[r2SCAN+rVV10] Gd₂BiO₂(101)/Cu(111) junction, coincidence cell 4: work of separation = 1.33 J/m², shortest distance across the interface = 2.58 Å, work function difference (Gd₂BiO₂ minus Cu) = -1.06 eV
[r2SCAN+rVV10 with HSE06 band edges] Pd₂B(110)/SiO₂(100) [I4̄2d] contact (remark: this method failed a lab check: a barrier's change between two metals on one substrate): barrier height Φ_Bn = 3.37 eV, barrier height Φ_Bp = 4.46 eV
[r2SCAN+rVV10] InS(101)/AlN(0001)A junction: work of separation = 2.34 J/m², shortest distance across the interface = 2.14 Å, interface dipole barrier = 1.49 eV
[HSE06 + spin-orbit coupling] junction between CdTe and CdSe, (110) orientation, at the in-plane lattice constant of CdSe₀.₅Te₀.₅: band offset CBM(CdSe) − CBM(CdTe) = -0.874 eV, band offset VBM(CdTe) − VBM(CdSe) = 0.776 eV, calculated bandgap of CdTe = 1.22 eV, calculated bandgap of CdSe = 1.13 eV
[r2SCAN+rVV10 with HSE06 band edges] WSeS/ZrS₂ heterobilayer (remark: this method failed a lab check: barrier for holes): band offset VBM(ZrS₂) − VBM(WSeS) = -1.07 eV
[r2SCAN+rVV10] Cu(110)/AlSb(110) junction (remark: this method failed a lab check: work of separation): work of separation = 2.20 J/m²
[r2SCAN+rVV10] MnIr(101)/Ca₂Sn(100) junction, coincidence cell 2 (remark: this method failed a lab check: work of separation): work of separation = 1.79 J/m²
[r2SCAN+rVV10 with HSE06 band edges] InGaN₂(100) [wurtzite (11-20)]/orthorhombic perovskite BaTiO₃(100) heterojunction: band offset VBM(InGaN₂) − VBM(BaTiO₃) = 1.28 eV, band offset CBM(InGaN₂) − CBM(BaTiO₃) = -0.644 eV
[r2SCAN] Ru₃Si/ZrO₂ (remark: a learned potential made the glass): vacuum work function of the electrode cleaved from the insulator = 4.47 eV, rigid work of separation = 1.99 J/m²
[r2SCAN+rVV10 with HSE06 band edges] SiC₂N₄(100)/YNiBi(110) heterojunction, coincidence cell 3: band offset VBM(SiC₂N₄) − VBM(YNiBi) = -2.86 eV, band offset CBM(SiC₂N₄) − CBM(YNiBi) = 2.49 eV
[r2SCAN+rVV10] Cu₃Au(111) on ZrO₂(001) (baddeleyite type) (remark: this method failed a lab check: a work of adhesion's change between two substrates): work of separation = 0.900 J/m², work of adhesion (capped at twice the metal surface energy) = 0.904 J/m², Young–Dupré contact angle = 116 deg
[r2SCAN+rVV10 with HSE06 band edges] RbGeI₃(110)/orthorhombic SrZrO₃(001) heterojunction: band offset VBM(RbGeI₃) − VBM(SrZrO₃) = 4.05 eV, band offset CBM(RbGeI₃) − CBM(SrZrO₃) = -0.892 eV
[r2SCAN+rVV10] Fm-3m Rh(100) on P-4m2 AlInAs2(100) [zincblende (110)], fit 2: shortest distance across the interface = 2.36 Å, interface dipole barrier = 0.162 eV
[r2SCAN+rVV10] CuScS₂ (space group P3m1): r2SCAN+rVV10 work of adhesion W_ad with Ag(001) = 0.95 J/m², W_ad/W_coh with Ag(001) (r²SCAN+rVV10) = 0.37
[r2SCAN+rVV10 with HSE06 band edges] Rh(001) on B-type pentoxide-type Ta₂O₅(100): barrier height Φ_Bn = 1.36 eV
[r2SCAN+rVV10] hexagonal Co(0001)/AuZn(110) junction, coincidence cell 2: work of separation = 3.29 J/m², shortest distance across the interface = 2.47 Å, work function difference (Co minus AuZn) = 0.190 eV
[r2SCAN+rVV10] AgCoO₂(0001)/rhombohedral Al₂O₃(0001) junction: work of separation = 1.06 J/m², shortest distance across the interface = 2.39 Å, interface dipole barrier = 1.20 eV
[r2SCAN+rVV10 with HSE06 band edges] Ba₂SnO₄(001)/MoSe₂(0001) heterojunction: band offset VBM(Ba₂SnO₄) − VBM(MoSe₂) = -0.0805 eV, band offset CBM(Ba₂SnO₄) − CBM(MoSe₂) = 2.94 eV
[r2SCAN+rVV10 with HSE06 band edges] InGaN₂(010) [wurtzite (10-10)]/Ca₂SnO₄(010) heterojunction: band offset VBM(InGaN₂) − VBM(Ca₂SnO₄) = 2.27 eV, band offset CBM(InGaN₂) − CBM(Ca₂SnO₄) = -0.609 eV
[r2SCAN+rVV10 with HSE06 band edges] CaO(100)/ZnAl₂S₄(110) heterojunction: band offset VBM(CaO) − VBM(ZnAl₂S₄) = 0.362 eV, band offset CBM(CaO) − CBM(ZnAl₂S₄) = 2.26 eV
[r2SCAN+rVV10] Fm-3m Ag(100) on Fm-3m ScN(100): shortest distance across the interface = 2.47 Å, interface dipole barrier = 1.09 eV
[r2SCAN+rVV10] Ni(111) on CaWO4(001) (scheelite structure) (remark: this method failed a lab check: a work of adhesion's change between two substrates): work of separation = 0.860 J/m², work of adhesion (capped at twice the metal surface energy) = 0.859 J/m², Young–Dupré contact angle = 131 deg
[r2SCAN+rVV10] monolayer α-In₂Se₃ (octahedral In down)/ZrSiTe: unrelaxed W_sep = 0.256 J/m², interlayer distance = 3.51 Å, contact work function = 4.92 eV, vacuum level change (sheet-covered minus bare surface) = -0.938 eV
[r2SCAN+rVV10] CuMnAs(001)/BaNb₄O₆(100) junction: work of separation = 2.36 J/m², shortest distance across the interface = 2.12 Å, work function difference (CuMnAs minus BaNb₄O₆) = 1.54 eV